DFT results

formula  case  functional  remark  result
SiHI<sub>2</sub>* → SiHI* + I* on the Si-terminated C54-TiSi<sub>2</sub>(111) surface  -  rev-vdW-DF2  this method missed its lab check  E<sub>a</sub> from the adsorbed reactant 0.08 eV
NaCl-type AlN with 4.17% Zn and 2.08% V substitution on the cation sublattice  fully relaxed, single Al<sub>45</sub>Zn<sub>2</sub>VN<sub>48</sub> SQS  r2SCAN+rVV10  -  average Bader charge of Al 2.54 e; average Bader charge of V 2.08 e; average Bader charge of Zn 1.22 e; average Bader charge of N -2.48 e
gas-phase reaction cyclo[C(O)CH2CHCHCHCHCHCH] → cyclo[C(O)CHCHCHCHCHCHCH] + H  -  RPBE//PBE0-D3(BJ)  a species has a lower, rearranged form  heat of reaction, ΔH, at 298 K 318.5 kJ/mol
MeOH adsorbed on bare NiSi(010), in the setting Pnma, whose b is the shortest axis  coverage 0.89 per nm², intact  r2SCAN+rVV10  the thin slab distorts; the surface is metastable, as it has a lower form  Q<sub>Bader</sub>(adsorbate), net -0.14 e; work function change upon adsorption -0.72 eV
gas-phase dissociative ionization e⁻ + AlH2(OMe) → AlH(OMe) + H⁺ + 2 e⁻  -  CCSD(T)//ωB97X-D3(BJ)  not checked against measurements  thermodynamic threshold energy at 0 K 17.20 eV
amorphous InGaZnO<sub>4</sub> quenched at 270 K/ps  O atom (bonded to 1 In, 1 Ga and 2 Zn; 3.69 Å from the defect) at an O vacancy holding two H (charge 0; as two H on metals; the missing O was bonded to 2 In and 2 Ga; nearest metals Ga at 1.8 Å, In at 2.1 Å, Ga at 2.4 Å, In at 2.5 Å and In at 3.6 Å)  LAK on r2SCAN geometries  such values missed their lab check; a learned potential made the glass  ¹⁷O quadrupolar coupling constant C_Q 2.58 MHz
H/Si(001)-(2×1), H-covered everywhere but the reaction site  reaction SiH2(g) → SiH2* (addition to dangling bonds; the Si atom bridges the two sites) at the two atoms of one dimer (bare Ge and bare Ge), 2.36 nm² simulation cell  r2SCAN+rVV10  this method missed its lab check on barriers; no saddle was found  activation barrier relative to the start of the reaction pathway 0.00 eV
gas-phase reaction InH2(nPr) → InH + C3H8  -  ωB97M(2)//PBE0-D3(BJ)  not checked against measurements  single-step enthalpy barrier at 298 K 219.3 kJ/mol
Ir deposition on an Ir(111) substrate by thermal ALD with sequential exposures to Ir(CH<sub>2</sub>CHCH<sub>2</sub>)<sub>3</sub> and then N<sub>2</sub>O  doses: 10 Pa for 2 s then 100 Pa for 10 s, with 5 s purges  a mean-field microkinetic model on rev-vdW-DF2 (worse than guessing on published processes)  this model missed its lab check; the precursor already loosens a ligand as it lands; the model has no sink for the precursor's carbon, so any that stays limits growth; no sign that the precursor is stable; the precursor may go on decomposing, so the real window may end far lower; the film may be impure; near this end, the outcome rests on a by-product's vapour pressure, which is very unsure  T<sub>max</sub> of the ALD window (temperature scan from 50 to 400 °C) 350 °C
a-Al<sub>2</sub>O<sub>3</sub>-coated a-Si<sub>3</sub>N<sub>4</sub>  N atom (bonded to 4 Si at 1.82 to 1.94 Å; 4.4 Å into the amorphous Si3N4 from the interface) in a stack  r2SCAN ΔSCF on HSE06 geometries  atoms' shifts narrowly missed their lab check; one small model of the interface  N 1s core-electron binding energy shift (ΔCEBE), with the a-Si<sub>3</sub>N<sub>4</sub> interior average set to zero 0.76 eV
bare TiN(100)  1-octanethiol adsorbed, 1.78 nm² cell  r2SCAN+rVV10  not checked against measurements  molecular E<sub>ads</sub>, negative for exothermic adsorption -1.51 eV
neutral Mg atom interacting with a neutral Rh atom in vacuum  collision: head-on, energy: CM frame, electronic state: lowest found  scalar-relativistic Hartree-Fock  not checked against measurements  closest-approach distance at 1000 eV 0.507 Å; closest-approach distance at 3000 eV 0.3377 Å